First-principles data

Task: estimate the DD-RSH-CAM result for Be-site Li (Li<sub>Be</sub>) in Be<sub>2</sub>GeSiAs<sub>4</sub> (I-4, #82) (site 2c at 0 0.5 0.25).
Answer: transition level above valence band (0/-1) 0.04 eV and transition level below conduction band (0/-1) 1.25 eV

Q: What does r2SCAN+rVV10 give for trigonal SiO<sub>2</sub>(01-11)/cubic C(110)?
A: The work of separation is 1.46 J/m² and the interface dipole is -0.47 eV.

Task: estimate the r2SCAN+rVV10 with HSE06 band edges result for orthorhombic LaYO<sub>3</sub>(001) deposited on hexagonal SrTa<sub>4</sub>O<sub>11</sub>(10-12).
Answer: valence offset (film less substrate) 0.06 eV and conduction offset (film less substrate) 1.45 eV

Q: What does r2SCAN give for TiCoNiGe (F-43m, #216) (remark: With all its spins parallel, the crystal lies 49 meV per spin above this order in r2SCAN, which is far more than in the model. So its spins don't follow the model, and none of these values can be relied on)?
A: The Neel temperature is 123 K, the mean field temperature is 151 K, the Curie Weiss temperature is 11 K, the magnon bandwidth is 84 meV and the fastest magnon speed is 37 km/s.

Q: What does HSE06 give for an interstitial H atom (H<sub>i</sub>) in 3R-molybdenum disulfide (R3m, #160)?
A: The zero phonon line (hole capture at charge 0) is 0.92 eV.

Task: estimate the r2SCAN+rVV10 result for Tl(0001) in contact with LiGaO<sub>2</sub>(100) (remark: this method failed a lab check: a work of adhesion's change between two substrates).
Answer: work of separation 0.38 J/m², work of adhesion (at most twice the metal's surface energy) 0.38 J/m² and contact angle 101 degrees

Q: What does r2SCAN give for the Mössbauer signal from 193Ir nuclei in BaIr<sub>2</sub>Ga<sub>9</sub> (P6/mmm, #191)?
A: The quadrupole splitting (Ir) is -0.19 mm/s.

Q: What does r2SCAN with HSE06 band edges give for a native W interstitial (W<sub>i</sub>) in Ba<sub>2</sub>WO<sub>3</sub>F<sub>4</sub> (Cc, #9) (in the growth that favours it most) (remark: further charges may be stable)?
A: The formation energy with Fermi level at valence band top (charge 0) is 5.52 eV.